* palladium copper telluride (Pd₆Cu₅Te) (space group Immm): r²SCAN formation energy -0.16 eV per atom
* intermetallic Mg₆PdBi₂ (space group P6̄2m): r²SCAN formation energy -0.34 eV per atom
* Cs2Ni3RhF12 (space group R-3m): r²SCAN+U formation energy -2.37 eV per atom
* AgBr₂I (space group C2/m): r²SCAN+rVV10 formation energy -0.24 eV per atom
* rubidium lithium tin oxide (Rb₂Li₁₄Sn₃O₁₄) (space group Immm): r²SCAN formation energy -2.00 eV per atom
* intermetallic VCrAl (space group C2/m): r²SCAN formation energy -0.19 eV per atom
* lutetium cobalt silicide (Lu₂Co₃Si₅) (space group C2/c): r²SCAN formation energy -0.70 eV per atom
* ytterbium silver selenide (YbAgSe₂) (space group P2₁2₁2₁): r²SCAN+rVV10 formation energy -1.24 eV per atom